Simulation summary

| crystal | case | functional | remark | net number of Ru atoms deposited per unit area per cycle at 200 °C [atoms/nm²] | net number of Ru atoms deposited per unit area per cycle at 300 °C [atoms/nm²] | net number of Ru atoms deposited per unit area per cycle at 400 °C [atoms/nm²] |
|---|---|---|---|---|---|---|
| thermal ALD of Ru on Ru(0001) from Ru(tmm)(CO)3, then O2, then NH3 | doses: 10 Pa for 2 s then 100 Pa for 10 s then 100 Pa for 10 s, with 5 s purges, tmm: trimethylenemethane | a mean-field microkinetic model on r²SCAN+rVV10//rev-vdW-DF2 (worse than guessing on published processes) | this model missed its lab check; the model has no sink for the precursor's carbon, so any that stays limits growth; self-limited growth | 3.7 | 4.0 | 5.0 |